Compound & Space group & Case & Functional & Remark & Formation energy [eV] \\
\hline
Mg$_2$Rh & Cmcm, orthorhombic & neutral O interstitial, 36-atom host supercell, Mg-rich regime & SevenNet-l3i5 (machine-learned potential) & - & -2.38 \\
MnCoGa$_2$ & I4/mmm, tetragonal & neutral Co-site vacancy, supercell size: 32 atoms, reference: pure elements & r2SCAN & doubtful: it relaxed to a cell whose proportions differ from the given one's by over 8% & 0.83 \\
La7Ir3 & P63mc & neutral H interstitial, 40-atom cell, La-rich & HSE06 & doubtful: it includes the strain energy of another functional's geometry & -0.81 \\
H$_3$OBr & - & neutral O-site vacancy in a sheet, supercell size: 35 atoms, reference: pure elements & MS-B86bl & doubtful: it includes the strain energy of another functional's geometry & 4.33 \\
CaCu$_3$S$_3$ & R-3, rhombohedral & neutral interstitial S, supercell size: 28 atoms, reference: pure elements & TM & doubtful: it includes the strain energy of another functional's geometry & 0.96 \\
Zr$_2$PdZn$_2$ & P4/mbm, tetragonal & neutral antisite Zr on the Zn sublattice, supercell size: 30 atoms, reference: pure elements & PET-OMAD-S (machine-learned potential) & - & 1.11 \\
Rh$_6$In$_3$B$_2$Sn$_2$ & P-62m, hexagonal & neutral Rh-site vacancy, supercell size: 26 atoms, reference: pure elements & HSE06 & doubtful: it includes the strain energy of another functional's geometry & 2.29 \\
Rb$_2$Ti$_6$O$_{13}$ & C2/m, monoclinic & neutral O-site vacancy (site 6 of 7), supercell size: 42 atoms, reference: pure elements & SevenNet-l3i5 (machine-learned potential) & - & 5.52 \\
TaWMoSi$_6$ & I4mm, tetragonal & neutral antisite Ta on the W sublattice, supercell size: 36 atoms, reference: pure elements & r2SCAN-L & doubtful: it includes the strain energy of another functional's geometry & -0.18 \\
ScFe$_2$Al$_4$ & I4/mmm, tetragonal & neutral Sc-site vacancy, supercell size: 28 atoms, reference: pure elements & r2SCAN & - & 1.10 \\
YGaGe & P3m1 & neutral Ge vacancy, 24-atom cell, from the pure elements & PET-OMat-S (machine-learned potential) & - & 0.40 \\
Y5Ni2Sn & Fmmm & neutral Sn vacancy, 32-atom cell, from the pure elements & AM05 & doubtful: it includes the strain energy of another functional's geometry & 2.87 \\